Computed values

a-Ga-Zn-O (cation ratio Ga:Zn = 2:1), O atom (bonded to 3 Ga; 2.45 Å from the defect) at an O vacancy holding one H (charge -1; as H on metal; the missing O was bonded to 3 Ga; nearest metals Ga at 1.5 Å, Ga at 1.7 Å, Ga at 2.1 Å, Zn at 3.6 Å and Ga at 3.6 Å)
functional: r2SCAN
remark: such values missed their lab check; a learned potential made the glass; metals trap two of the electrons
quadrupole coupling C_Q of ¹⁷O: 5.24 MHz
field-gradient asymmetry η: 0.59

a-InGaZnO (In:Ga:Zn = 2:3:1), O atom (bonded to 3 Ga; to 3 Ga and 1 Zn without the defect; 3.88 Å from the defect) at interstitial H (charge +1; as a hydroxyl; nearest metals Ga at 2.4 Å, In at 2.5 Å, Ga at 2.5 Å, Ga at 2.8 Å and Ga at 3.0 Å)
functional: HSE06 on r2SCAN geometries
remark: such values missed their lab check; a learned potential made the glass; includes a lasting rearrangement of the glass
quadrupole coupling C_Q of ¹⁷O: 4.91 MHz

a-InGaZnO (In:Ga:Zn = 1:4:1), O atom (bonded to 1 Ga and 2 Zn; 3.67 Å from the defect) at interstitial H (charge +1; as a hydroxyl; nearest metals Zn at 2.5 Å, Ga at 2.5 Å, Ga at 2.6 Å, Zn at 2.6 Å and Ga at 2.7 Å)
functional: r2SCAN
remark: such values missed their lab check; a learned potential made the glass
quadrupole coupling C_Q of ¹⁷O: 5.44 MHz
field-gradient asymmetry η: 0.55

amorphous In-Ga-Zn oxide (In:Ga:Zn = 2:1:3), O atom (bonded to 1 In, 1 Ga and 1 Zn at 1.81 to 2.12 Å), defect-free, quenched sample 7
functional: LAK on r2SCAN geometries
remark: such values missed their lab check; a learned potential made the glass
quadrupole coupling C_Q of ¹⁷O: 5.13 MHz

amorphous In-Ga oxide (In:Ga = 1:5), O atom (bonded to 3 Ga; 2.61 Å from the defect) at interstitial H (charge +1; as a hydroxyl; nearest metals Ga at 2.3 Å, In at 2.6 Å, Ga at 2.7 Å, In at 2.9 Å and In at 2.9 Å)
functional: LAK on r2SCAN geometries
remark: such values missed their lab check; a learned potential made the glass
quadrupole coupling C_Q of ¹⁷O: 6.36 MHz

amorphous InGaZnO4 cooled from the melt at 3 K/ps, O atom (bonded to 2 Ga and 1 Zn; 3.33 Å from the defect) at interstitial H (charge +1; as a hydroxyl; nearest metals Ga at 2.4 Å, Zn at 2.5 Å, In at 2.6 Å, In at 3.1 Å and Zn at 3.1 Å)
functional: r2SCAN
remark: such values missed their lab check; a learned potential made the glass
quadrupole coupling C_Q of ¹⁷O: 5.02 MHz
field-gradient asymmetry η: 0.67

a-In-Zn-O (cation ratio In:Zn = 1:2), O atom (bonded to 2 In and 2 Zn at 1.98 to 2.22 Å) (the higher in coupling of 2 such), pristine, quenched model 7
functional: r2SCAN with semicore states
remark: such values missed their lab check; a learned potential made the glass
quadrupole coupling C_Q of ¹⁷O: 2.73 MHz

a-InGaZnO (In:Ga:Zn = 3:2:1), O atom (bonded to 1 In, 1 Ga and 2 Zn; 2.75 Å from the defect) at interstitial H (charge -1; as H on metal; nearest metals Zn at 1.7 Å, Zn at 1.8 Å, Ga at 3.1 Å, Zn at 3.1 Å and Ga at 3.2 Å)
functional: LAK on r2SCAN geometries
remark: such values missed their lab check; a learned potential made the glass; usually not the lowest form at this charge
quadrupole coupling C_Q of ¹⁷O: -2.99 MHz